Relaxed structures from a DFT study of interstitial Ni at the Ga core of the perfect 60° dislocation in GaP (F-43m)

They can include metastable forms and reference structures, such as a clean host or a free molecule. Learned potentials proposed many of the starting structures, and made any amorphous part.

The defect in the dipole's cell (Ga288NiP288), relaxed in r2SCAN:
577
Lattice="18.2202 -18.9769 -0.8794 21.7806 18.9769 0.4988 0 0 15.4207" pbc="T T T"
P 23.865 -0.405 -0.186
Ga 26.007 0.48 -0.209
P 22.121 -3.561 0.01
Ga 17.615 -2.767 -0.01
Ga 24.336 -2.751 0.021
P 20.068 -6.719 0.147
Ga 22.285 -5.93 0.131
P 15.466 -3.605 0.07
P 19.862 -16.211 0.186
Ga 15.529 -15.401 0.246
Ga 22.15 -15.414 0.188
P 22.303 -13.041 0.217
Ga 24.575 -12.28 0.237
Ga 17.879 -12.242 0.243
P 17.912 -9.882 0.245
P 24.621 -9.884 0.216
Ga 20.127 -9.085 0.205
P 26.871 -6.656 0.197
Ga 15.634 -5.951 0.203
P 29.134 -3.312 0.194
P 15.662 -13.044 0.3
Ga 26.874 -9.079 0.257
Ga 29.12 -5.772 0.262
P 10.658 -0.66 0.267
Ga 13.527 -9.117 0.357
P 13.467 -6.79 0.36
Ga 11.181 -2.929 0.386
P 11.329 -9.897 0.478
Ga 31.553 -2.669 0.452
Ga 9.104 -6.133 0.586
P 38.902 -0.424 0.614
P 32.142 -0.316 0.638
Ni 30.145 0.953 0.601
P 6.882 -6.789 0.69
P 9.092 -3.846 0.707
Ga 34.563 0.496 0.668
Ga 4.979 -2.754 0.84
P 35.07 2.808 0.806
Ga 30.929 3.79 0.94
Ga 33.125 6.768 0.917
P 5.518 -0.435 1.032
Ga 7.869 0.295 1.044
Ga 1.183 0.421 0.999
P 30.902 6.091 1.007
P 8.491 2.628 1.108
P 28.865 2.757 1.059
Ga 28.667 9.875 1.119
Ga 10.912 3.316 1.235
P 10.881 5.773 1.216
Ga 26.5 6.795 1.199
P 13.131 9.083 1.237
P 26.464 9.119 1.217
P 24.339 5.939 1.315
Ga 13.126 6.656 1.287
P 19.873 9.078 1.331
Ga 15.387 9.872 1.302
Ga 22.09 9.881 1.308
P 22.144 12.243 1.333
P 15.448 12.265 1.301
Ga 17.72 13.031 1.344
Ga 24.362 13.058 1.295
P 15.622 2.727 1.418
Ga 17.837 3.542 1.449
Ga 24.473 3.586 1.392
P 17.694 5.914 1.365
Ga 19.912 6.71 1.363
P 17.915 15.401 1.396
P 24.531 15.416 1.371
Ga 20.204 16.21 1.409
P 13.86 -0.512 1.501
P 22.316 2.751 1.469
Ga 16.009 0.368 1.601
P 20.511 -0.425 1.688
Ga 22.675 0.402 1.683
P 27.133 -0.344 1.8
P 18.753 -3.573 1.939
Ga 20.939 -2.772 1.908
P 25.56 -3.52 1.992
Ga 14.343 -2.811 1.979
Ga 18.802 -15.404 2.122
Ga 21.2 -12.246 2.146
P 21.244 -9.875 2.135
Ga 23.484 -9.092 2.134
P 16.745 -6.737 2.131
P 23.442 -6.712 2.074
Ga 18.935 -5.931 2.067
Ga 25.677 -5.901 2.103
Ga 27.807 -2.658 2.061
P 16.556 -16.229 2.155
P 18.96 -13.041 2.164
Ga 14.615 -12.222 2.244
P 27.996 -9.918 2.203
Ga 16.815 -9.087 2.177
P 30.261 -6.617 2.217
P 14.62 -9.887 2.272
Ga 12.367 -6.033 2.304
Ga 32.551 -5.89 2.339
P 12.252 -3.714 2.292
Ga 10.222 -9.165 2.428
P 32.708 -3.499 2.369
Ga 35.058 -2.754 2.442
P 10.197 -6.86 2.486
P 35.595 -0.417 2.539
Ga 37.883 0.407 2.545
Ga 5.842 -5.973 2.642
P 5.928 -3.636 2.743
Ga 8.14 -2.974 2.674
Ga 29.029 0.63 2.665
Ga 31.557 0.801 2.685
Ga 34.139 3.689 2.773
P 34.19 6.005 2.833
P 2.207 -0.403 2.925
P 31.921 3.066 2.895
P 8.76 -0.707 2.997
Ga 4.501 0.408 2.958
P 5.016 2.747 2.993
Ga 7.368 3.472 3.03
Ga 27.706 3.636 3.046
Ga 29.797 6.814 2.957
P 29.77 9.125 3.02
P 7.468 5.871 3.051
P 27.627 5.977 3.06
Ga 9.752 6.625 3.123
Ga 12.007 9.923 3.146
P 12.173 2.61 3.201
P 14.304 5.886 3.237
Ga 23.232 6.731 3.244
P 16.518 9.079 3.24
P 23.186 9.086 3.227
Ga 25.381 9.901 3.159
P 25.412 12.243 3.206
Ga 12.617 0.239 3.32
P 25.584 2.755 3.309
Ga 14.409 3.494 3.306
P 21.039 5.919 3.295
Ga 16.543 6.695 3.279
Ga 18.759 9.866 3.259
P 18.821 12.239 3.271
Ga 21.063 13.039 3.269
P 21.257 15.403 3.33
Ga 23.507 16.234 3.313
P 19.001 2.748 3.402
Ga 21.189 3.557 3.382
P 17.188 -0.427 3.576
Ga 19.362 0.393 3.582
P 23.768 -0.442 3.662
Ga 25.895 0.405 3.652
Ga 17.615 -2.767 3.846
P 15.466 -3.605 3.926
P 22.104 -3.58 3.866
Ga 24.315 -2.771 3.878
P 19.863 -16.212 4.043
Ga 22.151 -15.414 4.044
P 20.06 -6.728 4.003
Ga 22.276 -5.943 3.987
P 29.165 -3.282 4.043
Ga 15.524 -15.411 4.099
P 22.304 -13.041 4.073
Ga 24.577 -12.279 4.092
Ga 17.875 -12.248 4.099
P 17.907 -9.888 4.1
P 24.623 -9.881 4.072
Ga 20.122 -9.092 4.06
Ga 26.877 -9.073 4.113
P 26.878 -6.648 4.052
Ga 15.634 -5.951 4.059
Ga 29.13 -5.75 4.116
P 10.657 -0.661 4.122
P 15.66 -13.054 4.155
Ga 13.527 -9.113 4.214
P 13.468 -6.787 4.216
Ga 11.181 -2.93 4.241
P 11.329 -9.886 4.337
Ga 31.639 -2.634 4.293
Ga 9.102 -6.136 4.44
P 6.881 -6.795 4.543
P 38.893 -0.42 4.476
P 32.374 -0.334 4.504
Ga 34.644 0.42 4.5
P 9.091 -3.847 4.561
Ga 4.979 -2.754 4.695
P 35.089 2.76 4.659
Ga 33.12 6.783 4.783
P 5.519 -0.435 4.888
Ga 7.869 0.296 4.899
Ga 1.177 0.42 4.857
Ga 30.876 3.849 4.866
P 30.892 6.136 4.881
P 8.492 2.629 4.963
P 28.724 3.047 5.03
Ga 26.519 6.754 5.023
Ga 28.667 9.867 4.971
Ga 10.913 3.317 5.091
P 10.882 5.774 5.071
Ga 13.127 6.657 5.143
P 13.132 9.084 5.092
P 26.471 9.091 5.054
Ga 24.362 13.058 5.149
Ga 24.478 3.584 5.223
P 17.696 5.914 5.221
P 24.344 5.934 5.161
Ga 19.914 6.71 5.218
P 19.874 9.078 5.187
Ga 15.387 9.877 5.158
Ga 22.092 9.88 5.162
P 22.145 12.242 5.188
P 15.447 12.272 5.156
Ga 17.718 13.037 5.199
P 24.531 15.415 5.227
Ga 29.136 0.766 5.271
P 15.624 2.728 5.275
P 22.32 2.747 5.321
Ga 17.839 3.542 5.306
P 17.91 15.409 5.252
Ga 20.2 16.214 5.266
P 13.861 -0.511 5.358
Ga 16.011 0.369 5.458
P 20.505 -0.426 5.557
P 27.133 -0.325 5.597
Ga 22.669 0.399 5.559
P 18.751 -3.576 5.796
P 25.563 -3.516 5.843
Ga 14.344 -2.809 5.835
Ga 20.937 -2.773 5.766
P 23.444 -6.711 5.929
Ga 18.931 -5.935 5.923
Ga 27.805 -2.624 5.887
P 16.556 -16.231 6.012
Ga 18.801 -15.406 5.979
P 18.96 -13.042 6.019
Ga 21.2 -12.247 6.001
P 21.244 -9.876 5.99
Ga 16.808 -9.095 6.032
Ga 23.484 -9.092 5.99
P 16.741 -6.743 5.987
Ga 25.678 -5.896 5.956
Ga 14.597 -12.242 6.095
P 14.613 -9.902 6.125
P 27.998 -9.917 6.058
P 30.263 -6.613 6.07
P 12.253 -3.71 6.148
Ga 12.37 -6.028 6.16
Ga 32.551 -5.881 6.198
P 32.709 -3.491 6.243
Ga 10.226 -9.153 6.287
P 10.2 -6.85 6.344
Ga 35.06 -2.752 6.31
P 35.605 -0.422 6.432
Ga 37.882 0.404 6.424
Ga 31.288 0.656 6.384
Ga 5.842 -5.976 6.495
Ga 8.139 -2.974 6.528
P 5.928 -3.637 6.597
Ga 34.085 3.633 6.596
P 31.888 2.924 6.706
P 34.174 5.964 6.678
P 2.206 -0.404 6.781
Ga 4.5 0.408 6.813
P 5.017 2.747 6.849
Ga 29.794 6.846 6.834
P 8.759 -0.707 6.852
Ga 7.368 3.473 6.885
P 7.469 5.871 6.907
P 29.772 9.152 6.885
Ga 27.633 3.771 6.962
P 27.602 6.08 6.972
Ga 9.753 6.626 6.978
Ga 12.007 9.926 6.999
Ga 25.388 9.886 7.003
P 12.173 2.612 7.057
P 14.305 5.887 7.093
P 21.044 5.92 7.15
Ga 16.544 6.696 7.134
Ga 23.239 6.728 7.097
P 16.519 9.081 7.094
P 23.189 9.083 7.08
Ga 18.759 9.868 7.113
P 18.82 12.241 7.126
P 25.415 12.233 7.055
Ga 21.063 13.039 7.124
Ga 12.617 0.24 7.175
P 25.562 2.806 7.179
Ga 14.41 3.495 7.162
Ga 21.196 3.558 7.235
P 21.255 15.404 7.185
Ga 23.506 16.233 7.169
P 19.006 2.749 7.258
P 17.188 -0.426 7.436
Ga 19.361 0.394 7.445
P 23.853 -0.408 7.514
Ga 25.991 0.487 7.467
P 22.117 -3.564 7.721
Ga 17.615 -2.767 7.702
Ga 24.331 -2.752 7.727
Ga 22.282 -5.932 7.84
P 15.466 -3.606 7.782
P 19.866 -16.213 7.897
Ga 15.508 -15.417 7.945
Ga 22.153 -15.414 7.899
P 22.305 -13.041 7.928
Ga 24.577 -12.279 7.948
P 24.624 -9.882 7.927
Ga 20.123 -9.088 7.914
P 20.065 -6.722 7.858
P 26.877 -6.649 7.905
Ga 15.633 -5.952 7.914
P 29.155 -3.289 7.883
P 15.655 -13.058 8.007
Ga 17.871 -12.249 7.951
P 17.907 -9.888 7.955
Ga 26.877 -9.073 7.967
Ga 29.126 -5.75 7.966
P 10.657 -0.657 7.977
Ga 13.526 -9.118 8.067
P 13.468 -6.791 8.07
Ga 11.181 -2.926 8.097
P 11.33 -9.896 8.188
Ga 31.604 -2.623 8.158
Ga 9.104 -6.129 8.297
P 38.904 -0.425 8.342
P 32.214 -0.296 8.314
Ga 34.534 0.428 8.337
P 6.882 -6.783 8.402
P 9.092 -3.842 8.417
P 35.064 2.757 8.499
Ga 4.978 -2.755 8.55
Ga 33.121 6.769 8.625
P 5.516 -0.435 8.744
Ga 1.183 0.419 8.718
Ga 30.907 3.8 8.66
P 30.9 6.099 8.724
Ga 7.867 0.296 8.755
P 8.491 2.629 8.819
Ga 28.666 9.883 8.834
P 28.744 3.019 8.851
Ga 10.912 3.317 8.946
P 10.882 5.774 8.926
Ga 26.499 6.808 8.918
P 13.132 9.085 8.946
P 26.462 9.13 8.932
P 24.34 5.948 9.03
Ga 13.127 6.658 8.997
P 19.876 9.079 9.042
Ga 15.387 9.877 9.013
Ga 22.094 9.88 9.016
P 22.145 12.242 9.042
P 15.447 12.271 9.012
Ga 24.364 13.052 9.001
P 15.626 2.729 9.13
Ga 24.466 3.598 9.101
P 17.698 5.915 9.075
Ga 19.917 6.711 9.073
Ga 17.719 13.034 9.058
P 17.913 15.403 9.115
P 24.53 15.412 9.081
Ga 20.202 16.21 9.125
P 13.861 -0.51 9.213
P 22.317 2.751 9.185
Ga 17.842 3.544 9.161
Ga 16.01 0.37 9.315
P 20.533 -0.419 9.409
P 27.154 -0.338 9.448
Ga 22.705 0.405 9.403
Ga 20.944 -2.767 9.62
P 18.757 -3.57 9.651
P 25.571 -3.511 9.696
Ga 14.345 -2.809 9.69
Ga 27.824 -2.651 9.744
Ga 29.058 0.878 9.65
Ga 18.798 -15.406 9.828
P 21.245 -9.874 9.844
Ga 23.485 -9.089 9.844
P 16.745 -6.739 9.841
P 23.446 -6.707 9.783
Ga 18.935 -5.93 9.777
Ga 25.682 -5.894 9.808
P 16.552 -16.232 9.856
P 18.959 -13.042 9.871
Ga 14.604 -12.236 9.948
Ga 21.199 -12.245 9.855
P 27.997 -9.917 9.913
Ga 16.812 -9.091 9.887
P 30.26 -6.614 9.923
P 14.617 -9.898 9.979
Ga 12.371 -6.029 10.014
P 12.253 -3.71 10.002
Ga 10.228 -9.156 10.136
Ga 32.549 -5.885 10.052
P 32.702 -3.494 10.093
P 10.201 -6.852 10.197
Ga 35.05 -2.753 10.164
P 35.561 -0.415 10.258
Ga 37.857 0.405 10.265
Ga 31.349 0.693 10.296
Ga 5.842 -5.97 10.354
Ga 8.14 -2.972 10.384
Ga 34.107 3.648 10.443
P 5.928 -3.633 10.454
P 34.181 5.974 10.531
P 2.204 -0.405 10.643
P 31.91 2.956 10.557
P 8.76 -0.706 10.707
Ga 4.499 0.407 10.672
P 5.015 2.747 10.706
Ga 7.367 3.472 10.741
Ga 29.808 6.834 10.675
P 29.776 9.142 10.735
Ga 27.665 3.752 10.813
P 7.468 5.871 10.762
P 27.615 6.065 10.828
Ga 9.752 6.626 10.833
P 12.173 2.611 10.911
P 14.305 5.888 10.947
P 16.519 9.081 10.949
P 23.186 9.089 10.941
Ga 12.007 9.925 10.853
Ga 25.38 9.905 10.876
P 25.412 12.246 10.919
Ga 12.617 0.24 11.03
P 25.583 2.803 11.037
Ga 14.409 3.496 11.016
P 21.041 5.921 11.008
Ga 16.543 6.697 10.988
Ga 23.233 6.734 10.96
Ga 18.759 9.868 10.97
P 18.82 12.241 10.985
Ga 21.064 13.039 10.981
P 21.254 15.403 11.045
Ga 23.506 16.232 11.025
P 19.006 2.75 11.115
Ga 21.195 3.559 11.097
P 17.196 -0.424 11.288
Ga 19.372 0.395 11.295
P 23.873 -0.407 11.377
Ga 26.013 0.484 11.352
P 15.468 -3.603 11.636
P 22.123 -3.56 11.576
Ga 17.618 -2.765 11.556
Ga 24.34 -2.752 11.584
P 20.068 -6.719 11.713
Ga 22.285 -5.929 11.695
P 29.15 -3.302 11.75
P 19.856 -16.212 11.752
Ga 15.529 -15.411 11.794
Ga 22.147 -15.414 11.754
P 22.302 -13.041 11.782
Ga 24.575 -12.28 11.802
Ga 17.877 -12.245 11.805
P 17.911 -9.884 11.809
P 24.622 -9.882 11.782
Ga 20.126 -9.085 11.769
Ga 26.875 -9.076 11.822
P 26.874 -6.651 11.76
Ga 15.636 -5.949 11.768
Ga 29.125 -5.765 11.823
P 10.657 -0.659 11.832
P 15.662 -13.052 11.861
Ga 13.53 -9.113 11.92
P 13.47 -6.787 11.924
P 11.332 -9.889 12.041
Ga 11.181 -2.928 11.951
Ga 31.586 -2.674 12.016
Ga 9.105 -6.133 12.151
P 38.872 -0.417 12.195
P 32.251 -0.345 12.162
Ga 34.574 0.433 12.199
P 6.883 -6.789 12.256
P 9.092 -3.845 12.272
P 35.089 2.765 12.345
Ga 4.98 -2.753 12.407
Ga 30.916 3.817 12.509
Ga 33.127 6.778 12.476
P 5.521 -0.435 12.599
Ga 7.87 0.296 12.61
Ga 1.166 0.42 12.572
P 30.905 6.111 12.579
P 8.492 2.629 12.674
P 28.775 2.989 12.719
Ga 28.669 9.875 12.685
Ga 10.913 3.317 12.801
P 10.882 5.774 12.781
Ga 26.508 6.79 12.774
P 13.132 9.084 12.801
P 26.467 9.118 12.787
P 17.695 5.914 12.93
P 24.343 5.945 12.884
Ga 13.127 6.658 12.852
Ga 19.912 6.711 12.928
P 19.874 9.078 12.897
Ga 15.387 9.876 12.868
Ga 22.09 9.881 12.874
P 22.145 12.243 12.899
P 15.445 12.272 12.868
Ga 17.716 13.038 12.914
Ga 24.361 13.06 12.862
P 24.532 15.416 12.937
P 15.622 2.728 12.984
P 22.328 2.752 13.041
Ga 17.837 3.543 13.015
Ga 24.481 3.596 12.963
P 17.902 15.412 12.973
Ga 20.193 16.214 12.981
P 13.861 -0.511 13.066
Ga 16.009 0.37 13.166
P 20.536 -0.418 13.262
P 27.213 -0.318 13.338
Ga 22.708 0.406 13.26
P 18.759 -3.568 13.505
Ga 14.344 -2.809 13.544
Ga 20.947 -2.766 13.474
P 23.448 -6.704 13.639
Ga 18.938 -5.926 13.632
P 25.576 -3.505 13.555
Ga 27.828 -2.645 13.616
P 16.543 -16.227 13.721
Ga 18.795 -15.405 13.689
P 18.958 -13.04 13.728
Ga 21.2 -12.244 13.711
P 21.246 -9.872 13.699
Ga 16.818 -9.083 13.742
Ga 23.486 -9.088 13.699
P 16.748 -6.734 13.696
Ga 25.684 -5.892 13.665
Ga 14.622 -12.219 13.802
P 14.624 -9.885 13.834
P 27.996 -9.92 13.768
P 30.258 -6.62 13.782
Ga 29.066 0.944 13.807
Ga 12.371 -6.029 13.869
Ga 32.546 -5.892 13.911
P 12.253 -3.711 13.857
Ga 10.23 -9.156 13.993
P 32.688 -3.499 13.96
Ga 35.038 -2.753 14.028
P 10.201 -6.853 14.052
P 35.53 -0.406 14.147
Ga 37.847 0.411 14.135
Ga 31.546 0.749 14.068
Ga 5.843 -5.974 14.207
Ga 8.14 -2.974 14.239
P 5.929 -3.636 14.309
Ga 34.17 3.692 14.284
P 31.984 3.009 14.388
P 34.199 6.007 14.384
P 2.208 -0.404 14.488
Ga 4.502 0.408 14.522
Ga 29.81 6.838 14.531
P 8.76 -0.707 14.562
P 5.015 2.748 14.559
Ga 7.367 3.472 14.595
P 7.468 5.87 14.616
P 29.777 9.144 14.591
Ga 27.699 3.747 14.678
P 27.624 6.058 14.69
Ga 9.752 6.624 14.688
Ga 12.006 9.92 14.71
Ga 25.38 9.902 14.727
P 12.172 2.61 14.767
P 14.303 5.886 14.803
Ga 16.542 6.695 14.844
Ga 23.231 6.731 14.814
P 16.518 9.078 14.804
P 23.186 9.086 14.795
Ga 18.758 9.866 14.824
P 18.821 12.238 14.836
P 25.413 12.244 14.772
Ga 21.063 13.039 14.834
Ga 12.617 0.239 14.885
P 25.601 2.807 14.897
Ga 14.408 3.494 14.871
Ga 21.191 3.559 14.947
P 21.039 5.92 14.861
P 21.258 15.402 14.893
Ga 23.507 16.234 14.879
P 19.002 2.749 14.966
P 17.188 -0.426 15.139
Ga 19.361 0.394 15.143
